Calculated properties

With r2SCAN+rVV10, we obtain for KZnC3Sb in No. 164 a net magnetic moment of 0.00 μB per atom.
With r2SCAN+rVV10, from the optical spectrum, we obtain for half-Heusler MgPtSb in F-43m a plasma energy of the free electrons of 6.32 eV.
With HSE, we obtain for MoRuGe in No. 216 a calculated least direct gap of 0.80 eV.
With r²SCAN, we obtain for KCrTe2 in No. 166 (remark: the magnetic order is undecided) a net magnetic moment of 0.75 μB per atom.
With an independent-particle absorption spectrum (r2SCAN+rVV10, shifted to HSE06's gap), we obtain for Hg3AsSe4Br in No. 186 a birefringence at 589 nm of 0.627, a refractive index at 589 nm of 3.35 and a calculated height of the onset of absorption above the band gap of 0.28 eV.
With at 1064 nm, r2SCAN carried to HSE06's gap by Miller's rule, we obtain for Rb2CdGeO4 in No. 82 (wavelength: 1064) a phase-matched effective d at 1064 nm in the best direction of 1.97 pm/V, a phase-matched d²/n³ at 1064 nm of 0.76 pm²/V², a powder's d at 1064 nm of 1.78 pm/V and a largest d for like polarisations at 1064 nm of 2.44 pm/V.
With HSE, we obtain for CaBr2O4 in C2/m a calculated band gap of 2.82 eV.
With HSE, we obtain for SrPbTi2O6 in No. 99 a calculated least direct gap of 3.70 eV and a density of 6.55 g/cm³.
With r²SCAN, we obtain for Pd2PtTl3 in No. 65 a formation energy of -0.23 eV per atom.
With r2SCAN+rVV10, we obtain for NbTe in Pmmn a largest atomic moment of 1.60 μB, a magnetisation of 0.00 T, a size of the spin polarisation at Fermi level of 0.0 % and a lead of parallel spins over the best other order of -558 meV per magnetic atom.
Calculations on Ba3SnH2 in Cmcm with r²SCAN yield a net magnetic moment of 0.00 μB per atom.
With r²SCAN, we obtain for CsNbMoO6 in No. 76 a density of 4.83 g/cm³, an energy above competing phases of 8 meV/atom and a cohesive energy of 5.84 eV/atom.
Calculations on Li4MgSeS2 in No. 119 with HSE yield a calculated band gap of 4.07 eV.
With isotropic Eliashberg theory in r2SCAN, we obtain for L12 yttrium trialuminide a superconducting temperature by isotropic Eliashberg theory in r2SCAN of 0.0 K.
Calculations on YbZnGe in No. 186 with r²SCAN yield a resistivity at 300 K of a square wire 8 nm wide in r2SCAN of 42.2 μΩ cm.
With r2SCAN+rVV10, for the best-conducting or the mean polarisation, we obtain for SrHgCl in No. 129 an energy of the lowest plasmon for the best-conducting or the mean polarisation of 4.33 eV.
Calculations on LiLuTe2 in P-3m1 with r2SCAN+rVV10 yield a density of 6.68 g/cm³, an energy above competing phases of -47 meV/atom and a cohesive energy of 4.26 eV/atom.
Calculations on O3-NaScO2 in No. 166 with rev-vdW-DF2 yield a formation energy of -3.03 eV per atom.
Calculations on NaSnSb in No. 186 with HSE yield a calculated band gap of 0.28 eV.
With r²SCAN, we obtain for Mo6Be2C7 in No. 166 a density of 7.85 g/cm³, an energy above competing phases of 8 meV/atom, a cohesive energy of 6.48 eV/atom and a states at Fermi level of 0.21 per eV per atom.
Calculations on ThSbSe in No. 129 with r2SCAN+rVV10 yield a share of sunlight that a flat surface absorbs of 52 %, a plasmonic quality −ε1/ε2 at 633 nm of 0.00, a reflectance at 633 nm of 32 %, a transmittance of daylight through a film 200 nm thick of 0.0 %, a contrast of the reflectance between polarisations at 633 nm of 4 points and a ratio of the second-greatest to the greatest of the three principal plasma energies of 1.
Calculations on K2TiOF4 in No. 99 with HSE yield a net magnetic moment of 0.00 μB per atom.
Calculations on Tl2CaO2 in No. 166 with r2SCAN+rVV10 yield a density of 8.45 g/cm³, an energy above competing phases of -21 meV/atom and a cohesive energy of 4.27 eV/atom.
Calculations on Ca2Pd3Cd in No. 166 with GGA-PBEsol yield a resistivity at 300 K of 10.2 μΩ cm.